At the B2GP-PLYP-D3(BJ)//ωB97X-D3(BJ) level, the process e⁻ + Ta(SiH3)Cl4 → TaCl4⁻ + SiH3 (DEA, gas phase) (remark: not checked against measurements; a ground state's spin is unsure) shows a 0 K thermochemical limit for the reaction of 0.30 eV.
At the CCSD(T)//ωB97X-D3(BJ) level, the process e⁻ + Mg(OH)2 → Mg(OH)⁻ + OH (DEA, gas phase) (remark: not checked against measurements) shows a 0 K thermochemical limit for the reaction of 3.58 eV.
According to CCSD(T)//ωB97X-D3(BJ), the gas-phase ion-pair formation e⁻ + SiFClBr → SiFCl⁺ + Br⁻ + e⁻ (remark: not checked against measurements) has a 0 K thermochemical limit for the reaction of 8.83 eV.
According to PBE0-D3(BJ)//ωB97X-D3(BJ), the gas-phase dissociative electron attachment e⁻ + TaCl3(NEtMe) → TaCl3⁻ + NEtMe (remark: not checked against measurements; a ground state's spin is unsure) has a 0 K thermochemical limit for the reaction of 2.41 eV.
According to r²SCAN-D4//ωB97X-D3(BJ), the gas-phase dissociative electron attachment e⁻ + SiMe2(iBu) → SiMe(iBu) + CH3⁻ (remark: not checked against measurements) has a 0 K thermochemical limit for the reaction of 2.91 eV.
At the CCSD(T)//ωB97X-D3(BJ) level, electron-impact ion-pair formation from gas-phase MoHCl giving MoH⁺ and Cl⁻ (remark: not checked against measurements) shows a 0 K thermochemical limit for the reaction of 7.98 eV.
At the r²SCAN-D4//ωB97X-D3(BJ) level, the gas-phase dissociative electron attachment e⁻ + GaCl(OMe) → GaCl⁻ + OCH3 (remark: not checked against measurements) shows a 0 K thermochemical limit for the reaction of 1.18 eV.
At the CCSD(T)//ωB97X-D3(BJ) level, the PCl3⁺ + O + 2e⁻ channel in electron ionization of gaseous POCl3 (remark: not checked against measurements) shows a 0 K thermochemical limit for the reaction of 15.04 eV.
At the PBE0-D3(BJ)//ωB97X-D3(BJ) level, the gas-phase dissociative electron attachment e⁻ + Hf(MeCp) → Hf + MeCp⁻ (remark: not checked against measurements; an atom's spin-orbit lowering may be too small) shows a 0 K thermochemical limit for the reaction of 2.67 eV.
According to B2GP-PLYP-D3(BJ)//ωB97X-D3(BJ), ion-pair production in the gas phase (e + RuCl2(NH2) → NH2⁺ + RuCl2⁻ + e) (remark: not checked against measurements) has a 0 K thermochemical limit for the reaction of 10.72 eV.
At the PBE0-D3(BJ)//ωB97X-D3(BJ) level, the ReCl⁺ + Cl + 2e⁻ channel in electron ionization of gaseous ReCl2 (remark: not checked against measurements) shows a 0 K thermochemical limit for the reaction of 12.38 eV.
At the r²SCAN-D4//ωB97X-D3(BJ) level, the gas-phase dissociative ionization e⁻ + TiFCl3 → TiCl3 + F⁺ + 2 e⁻ (remark: not checked against measurements) shows a 0 K thermochemical limit for the reaction of 23.29 eV.
At the ωB97M-V//ωB97X-D3(BJ) level, the gas-phase dissociative ionization e⁻ + BH2(vinyl) → BH2 + C2H3⁺ + 2 e⁻ (remark: not checked against measurements) shows a 0 K thermochemical limit for the reaction of 13.52 eV.
According to r²SCAN-D4//ωB97X-D3(BJ), the gas-phase dissociative electron attachment e⁻ + GaEt2Cl → GaEtCl⁻ + C2H5 (remark: not checked against measurements) has a 0 K thermochemical limit for the reaction of 0.94 eV.
At the ωB97M-V//ωB97X-D3(BJ) level, the gas-phase dissociative ionization e⁻ + SnMe2F2 → SnMeF2⁺ + CH3 + 2 e⁻ (remark: not checked against measurements) shows a 0 K thermochemical limit for the reaction of 11.29 eV.
At the B2GP-PLYP-D3(BJ)//ωB97X-D3(BJ) level, the gas-phase dissociative ionization e⁻ + TMDSO → (CH3)2SiHOSi(CH3)2 + H⁺ + 2 e⁻ (parent molecule: 1,1,3,3-tetramethyldisiloxane) (remark: not checked against measurements) shows a 0 K thermochemical limit for the reaction of 17.50 eV.
According to B2GP-PLYP-D3(BJ)//ωB97X-D3(BJ), the ScCl2 + F⁺ + 2e⁻ channel in the electron ionization of gas-phase ScFCl2 (remark: not checked against measurements) has a 0 K thermochemical limit for the reaction of 24.25 eV.
At the B2GP-PLYP-D3(BJ)//ωB97X-D3(BJ) level, the gas-phase dissociative electron attachment e⁻ + W(C6H6) → W⁻ + C6H6 (remark: not checked against measurements; a ground state's spin is unsure) shows a 0 K thermochemical limit for the reaction of 1.48 eV.
According to PBE0-D3(BJ)//ωB97X-D3(BJ), the gas-phase dissociative ionization e⁻ + MgBr → Mg⁺ + Br + 2 e⁻ (remark: not checked against measurements) has a 0 K thermochemical limit for the reaction of 10.30 eV.
According to B2GP-PLYP-D3(BJ)//ωB97X-D3(BJ), the gas-phase dissociative ionization e⁻ + In(C5Me5)Me2 → InMe2⁺ + C5Me5 + 2 e⁻ (remark: not checked against measurements) has a 0 K thermochemical limit for the reaction of 8.26 eV.
At the r²SCAN-D4//ωB97X-D3(BJ) level, electron-impact ion-pair formation from gas-phase NbO2(OH) giving NbO(OH)⁺ and O⁻ (remark: not checked against measurements) shows a 0 K thermochemical limit for the reaction of 12.68 eV.
According to CCSD(T)//ωB97X-D3(BJ), electron-impact ion-pair formation from gas-phase TiCl3(NH3) giving TiCl2(NH3)⁺ and Cl⁻ (remark: not checked against measurements; some of this molecule's thresholds have a large triples correction) has a 0 K thermochemical limit for the reaction of 7.82 eV.
At the r²SCAN-D4//ωB97X-D3(BJ) level, the SiI2 + I⁺ + 2e⁻ channel in the electron ionization of gas-phase SiI3 (remark: not checked against measurements) shows a 0 K thermochemical limit for the reaction of 12.19 eV.
According to CCSD(T)//ωB97X-D3(BJ), the gas-phase dissociative ionization e⁻ + BMeF → BMe⁺ + F + 2 e⁻ (remark: not checked against measurements) has a 0 K thermochemical limit for the reaction of 14.72 eV.